Computed values

| Crystal | Symmetry | Functional | Density of states within about 0.2 eV of the Fermi level [states/eV per atom] | Drude plasma energy (mean over directions) [eV] | Drude plasma energy (in the basal plane) [eV] | Drude plasma energy (along c) [eV] | Resistivity times mean free path, ρλ (mean over directions) [10⁻¹⁶ Ω m²] | Resistivity times mean free path, ρλ (in the basal plane) [10⁻¹⁶ Ω m²] |
|---|---|---|---|---|---|---|---|---|
| Ca-Sc-Pt compound CaSc2Pt3 | P4/mmm | r²SCAN | 0.523 | 6.386 | 6.552 | 6.040 | 9.706 | 9.452 |